Simulation summary

When Pca2₁ ZrO$_{2}$ with 6.25% K on cation sites, compensated by vacancies on 4.69% of O sites (stress-free, one Zr$_{30}$K$_{2}$O$_{61}$ SQS, homogeneous ferroelectric reversal along the tetragonal-mediated path) is calculated with HSE06 on r2SCAN+rVV10 geometries (remark: not checked against measurements; a more distorted form of the stress-free polar phase is lower; the tetragonal structure is distorted; the reversed state isn't stable), the barrier to the t-phase is 12.0 meV per formula unit.
When polar orthorhombic (Pca21) Hf$_{0.5}$Zr$_{0.5}$O$_{2}$ with Al on 6.25% of the cation sites and Cl on 3.12% of the anion sites (stress-free, one Hf$_{15}$Zr$_{15}$Al$_{2}$O$_{62}$Cl$_{2}$ SQS, homogeneous ferroelectric reversal along the tetragonal-mediated path) is calculated with HSE06 on r2SCAN+rVV10 geometries (remark: not checked against measurements; the tetragonal structure is distorted; the reversed state isn't stable), the barrier to the t-phase is 25.2 meV per formula unit.
When La-doped polar orthorhombic (Pca2_1) ZrO$_{2}$ with La on 6.25% of cation sites, compensating vacancies on 1.56% and uncompensated vacancies on 3.12% of the O sites (stress-free, one Zr$_{30}$La$_{2}$O$_{61}$ SQS, homogeneous ferroelectric reversal along the tetragonal-mediated path) is calculated with HSE06 on r2SCAN+rVV10 geometries (remark: not checked against measurements; the tetragonal structure is distorted; the reversed state isn't stable), the barrier to the t-phase is 10.0 meV per formula unit.
We ran r2SCAN+rVV10 on Pca2₁ ZrO$_{2}$ with 12.5% Pr on cation sites, compensated by vacancies on 3.12% of O sites (stress-free, one Zr$_{28}$Pr$_{4}$O$_{62}$ SQS, homogeneous ferroelectric reversal along the tetragonal-mediated path) (remark: not checked against measurements; the polar phase is strongly distorted; the tetragonal structure is distorted; the reversed state isn't stable) and found that its barrier to the t-phase is 6.1 meV per formula unit.
We ran HSE06 on r2SCAN+rVV10 geometries on Pca2₁ Hf$_{0.25}$Zr$_{0.75}$O$_{2}$ with 6.25% Ca on cation sites, compensated by vacancies on 3.12% of O sites (stress-free, one Zr$_{23}$Hf$_{7}$Ca$_{2}$O$_{62}$ SQS, homogeneous ferroelectric reversal along the tetragonal-mediated path) (remark: not checked against measurements; the tetragonal structure is distorted; the reversed state isn't stable) and found that its barrier to the t-phase is 26.6 meV per formula unit.